Calculated properties

According to DFT-r2SCAN, CoAgAl5 (R3m) has a density of 4.773 g/cm³, a mean nearest-neighbour distance of 2.643 Å, a unit-cell parameter a of 2.843 Å, a unit-cell edge length c of 44.99 Å and an avg. NN distance at the Ag site (12 neighbors) of 2.817 Å.